Q: What does r²SCAN give for Hg2BeTe3 (space group Cmc21)?
A: The magnetization M is 0.0 μB/atom.